First-principles data

formula & symmetry & case & method & remark & result \\
\hline
monoclinic In$_6$Pd$_5$ & C2/m & neutral vacant In site (Va$_{In}$) (12-fold site), 33-site supercell & r2SCAN+D3(BJ)-ATM & - & near-Fermi-level density of states (DOS, window half-width ≈ 0.4 eV) 0.355 states/eV per atom \\
cubic LaMgRh$_4$ & F-43m & neutral vacant Rh site (Va$_{Rh}$), 24-site supercell & PBEsol & - & near-Fermi-level density of states (DOS, window half-width ≈ 0.4 eV) 0.918 states/eV per atom \\
Ti3Co & Cmcm & Pd substituting for Co, 1 in 6 & HSE06 & doubtful: the cell isn't fully relaxed & near-Fermi-level density of states (DOS, window half-width ≈ 0.4 eV) 0.791 states/eV per atom \\
tetragonal CaScSe$_2$ & P4/mmm & Na incorporated on the Ca sublattice (Na$_{Ca}$), 1-in-8 replacement & SCAN+rVV10 & - & near-Fermi-level density of states (DOS, window half-width ≈ 0.4 eV) 0.411 states/eV per atom \\
trigonal Al$_6$CoCu$_2$Ir & P3m1 & Ni incorporated on the Cu sublattice (Ni$_{Cu}$) (next to 8 Al and 3 Co), 12.5% Ni-doped & mBEEF & - & near-Fermi-level density of states (DOS, window half-width ≈ 0.4 eV) 0.299 states/eV per atom \\
WAl5 & P6322 & Ir substituting for W, 1 in 8 & r²SCAN & - & near-Fermi-level density of states (DOS, window half-width ≈ 0.4 eV) 0.214 states/eV per atom \\
Hf3TiSe4Te4 & P3m1 & neutral Hf-on-Te antisite (site 4 of 4), 36-atom cell & r2SCAN+SOC & - & near-Fermi-level density of states (DOS, window half-width ≈ 0.4 eV) 0.447 states/eV per atom \\
WP2 & C2/m & S substituting for P (8-fold site), 1 in 24 & SOGGA & - & near-Fermi-level density of states (DOS, window half-width ≈ 0.4 eV) 0.326 states/eV per atom \\
rhombohedral LaNiO$_3$ & - & Be incorporated on the Ni sublattice (Be$_{Ni}$), 12.5% Be-doped & PBEsol & - & near-Fermi-level density of states (DOS, window half-width ≈ 0.4 eV) 0.291 states/eV per atom; spin polarisation of the electronic states near the Fermi level -14.68 %; net magnetic moment of the simulation cell (spin only) 2.406 μB; largest on-site spin moment 0.382 μB \\
hexagonal Al$_2$Hf$_6$Ru & P-62m & neutral Ru antisite on the Al site (Ru$_{Al}$), 27-site supercell & LAK & - & near-Fermi-level density of states (DOS, window half-width ≈ 0.4 eV) 0.876 states/eV per atom \\
tetragonal Br$_2$Cs$_2$I$_4$Nb & I4/mmm & neutral Br interstitial (Br$_{i}$), 36-site supercell & LDA & - & near-Fermi-level density of states (DOS, window half-width ≈ 0.4 eV) 0.736 states/eV per atom \\
tetragonal As$_3$GePd$_4$Sr$_2$ & P-4m2 & neutral vacant Sr site (Va$_{Sr}$), 30-site supercell & HISS & - & near-Fermi-level density of states (DOS, window half-width ≈ 0.4 eV) 0.398 states/eV per atom \\
Ta7Ni6 & R-3m & - & r2SCAN+rVV10 & - & near-Fermi-level density of states (DOS, window half-width ≈ 0.4 eV) 0.880 states/eV per atom \\
2Ha-Se$_2$Ta & - & - & MS0 & doubtful: a reported test of magnetic order or of stability may not show what is said of it & near-Fermi-level density of states (DOS, window half-width ≈ 0.4 eV) 0.627 states/eV per atom \\
tetragonal MoRh$_9$Ti$_2$ & P4/mmm & neutral vacant Ti site (Va$_{Ti}$), 48-site supercell & HSE06 & - & near-Fermi-level density of states (DOS, window half-width ≈ 0.4 eV) 0.527 states/eV per atom \\
cubic Ru$_2$ScZr & Fm-3m & neutral Ru antisite on the Zr site (Ru$_{Zr}$), 32-site supercell & PBEsol & doubtful: the average over energy may be far from the value at the Fermi level itself, and can even change the other way & near-Fermi-level density of states (DOS, window half-width ≈ 0.4 eV) 0.515 states/eV per atom \\
TiWCoPt & Pmmm & - & PBEsol & - & near-Fermi-level density of states (DOS, window half-width ≈ 0.4 eV) 0.874 states/eV per atom \\
orthorhombic InIr$_4$Sb$_3$Sr$_2$ & C222 & Ga incorporated on the Sb sublattice (Ga$_{Sb}$) (4-fold site), 1-in-9 replacement & HSE06 & - & near-Fermi-level density of states (DOS, window half-width ≈ 0.4 eV) 0.405 states/eV per atom \\
Cu3SbS4 & Pmn21 & - & PBEsol & - & near-Fermi-level density of states (DOS, window half-width ≈ 0.4 eV) 0.333 states/eV per atom \\
orthorhombic Fe$_5$Ni$_3$ & Cmmm & - & r²SCAN & doubtful: it relaxed to a cell whose proportions differ from the given one's by over 8% & near-Fermi-level density of states (DOS, window half-width ≈ 0.4 eV) 0.675 states/eV per atom; spin polarisation of the electronic states near the Fermi level -61.05 %; highest phonon frequency at q = 0 for the cell used in the calculation 311.6 cm⁻¹; largest on-site spin moment 2.977 μB \\
rhombohedral Al$_8$YZr$_3$ & R3m & - & PBEsol & - & near-Fermi-level density of states (DOS, window half-width ≈ 0.4 eV) 0.404 states/eV per atom \\
BaSr2Ag3O6 & C2/m & - & LDA & - & near-Fermi-level density of states (DOS, window half-width ≈ 0.4 eV) 0.194 states/eV per atom \\
monoclinic La$_3$Ni$_8$Y & Cm & neutral vacant Ni site (Va$_{Ni}$) (site 1 of 4), 36-site supercell & HSEsol & - & near-Fermi-level density of states (DOS, window half-width ≈ 0.4 eV) 0.440 states/eV per atom \\
tetragonal Bi$_3$O$_2$Sr$_7$ & I4/mmm & - & HSE12 & - & near-Fermi-level density of states (DOS, window half-width ≈ 0.4 eV) 0.366 states/eV per atom \\
monoclinic ScSe$_7$Y$_4$ & Cm & neutral vacant Y site (Va$_{Y}$) (site 2 of 4), 36-site supercell & HSE06 & - & near-Fermi-level density of states (DOS, window half-width ≈ 0.4 eV) 0.001 states/eV per atom \\
tetragonal AgCu$_2$I$_4$ & I-4 & - & LDA & - & near-Fermi-level density of states (DOS, window half-width ≈ 0.4 eV) 0.751 states/eV per atom \\
monoclinic CN$_5$Ta$_5$W & Pm & neutral vacant N site (Va$_{N}$) (site 1 of 5), 24-site supercell & r2SCAN+SOC & - & near-Fermi-level density of states (DOS, window half-width ≈ 0.4 eV) 0.223 states/eV per atom \\
rhombohedral Mg$_5$Y & R32 & - & optB88-vdW & - & near-Fermi-level density of states (DOS, window half-width ≈ 0.4 eV) 0.636 states/eV per atom \\
Ni3InSnS2 & R-3m & - & r²SCAN & - & near-Fermi-level density of states (DOS, window half-width ≈ 0.4 eV) 0.440 states/eV per atom \\
orthorhombic Al$_7$GeTi$_8$ & Imma & well-separated dopants & SOGGA & - & near-Fermi-level density of states (DOS, window half-width ≈ 0.4 eV) 0.846 states/eV per atom \\
RuCo2PtAl4 & C2/m & - & PBEsol & - & near-Fermi-level density of states (DOS, window half-width ≈ 0.4 eV) 0.355 states/eV per atom \\
Sc3Pd2 & R-3 & - & HSE12s & - & near-Fermi-level density of states (DOS, window half-width ≈ 0.4 eV) 0.825 states/eV per atom \\